Compound	Symmetry	Theory	Formation energy from the elements [eV per atom]
barium strontium oxide Ba3SrO4	Cmmm	optB88-vdW	-3.11
intermetallic Mg6La4CdAg	Fmm2	BEEF-vdW	-0.17
Ti6C	P-31m	hybrid DFT (HSE06)	-0.31
intermetallic TaPtGa	P6_3/mmc	optB88-vdW	-0.48
Li2YScSeS3	Pm	AM05	-1.73
Ag2CdZrO4	I-4	DFT (r2SCAN)	-1.56
PbHgZn2S4	R3m	hybrid DFT (HSE06)	-0.58
intermetallic TaTi2Ni6Al3	Immm	DFT-PBEsol	-0.58
lead germanide Pb2Ge3	R-3m	DFT-PBEsol	0.22
intermetallic CaAu2Al	R-3m	DFT (r2SCAN)	-0.68
In2SbBi	I-42d	PET-MAD-S 1.6 (machine-learned potential)	-0.16
K3RbSnGeAs4	P1	MACE-MPA-0 (machine-learned potential)	-0.40